DFT results

Formula & Space group & Case & Theory & Remark & Defect formation energy [eV] \\
\hline
Ta6RhPt5 & Immm & neutral Rh_Ta (next to 6 Pt, 2 Rh and 4 Ta), 36-site supercell, all Δμ = 0 relative to the elemental phases & HSE & doubtful: it includes the strain energy of another functional's geometry & 0.22 \\
Pt2NiCu5 & Pbam & neutral Ni_Cu (site 3 of 3), 32-site supercell, all Δμ = 0 relative to the elemental phases & r²SCAN & - & 0.27 \\
BaSrAgSb & F-43m & neutral Ag_Sr, 32-site supercell, all Δμ = 0 relative to the elemental phases & PBEsol+D3(BJ) & doubtful: it includes the strain energy of another functional's geometry & 3.03 \\
MgRh4Al3 & P4/mmm & neutral Mg vacancy, 32-atom cell, from the pure elements & GGA-PBEsol & - & 2.71 \\
BaInP & P4/nmm & neutral In_Ba, 24-site supercell, all Δμ = 0 relative to the elemental phases & GGA-PBEsol & - & 2.75 \\
NiSe & P-3m1 & neutral Se vacancy, 36-atom cell, Ni-rich & PET-OMat-S (machine-learned potential) & doubtful: it includes the strain energy of another functional's geometry & 1.89 \\
Zr3Ir2RhAl3 & P31m & neutral Va_Al, 27-site supercell, all Δμ = 0 relative to the elemental phases & PET-OMAD-S (machine-learned potential) & - & 2.59 \\
HgZn2S3 & Pmm2 & neutral S vacancy (site 3 of 4), 48-atom cell, from the pure elements & r2SCAN+SOC & - & 1.96 \\
TiCu9In2 & C2/m & neutral Va_In, 36-site supercell, all Δμ = 0 relative to the elemental phases & HSE & doubtful: it includes the strain energy of another functional's geometry & 1.31 \\
PtNi3GeSi3 & R3 & neutral Va_Pt, 32-site supercell, all Δμ = 0 relative to the elemental phases & r2SCAN+SOC & doubtful: it includes the strain energy of another functional's geometry & 0.80 \\
GeSi11C2 & Cm & neutral Va_C (site 1 of 2), 28-site supercell, all Δμ = 0 relative to the elemental phases & GGA-PBEsol & doubtful: a label or description may not fit the structure that was computed & 0.48 \\
VMoC & P3m1 & neutral V vacancy, 27-atom cell, from the pure elements & r2SCAN+SOC & - & 4.21 \\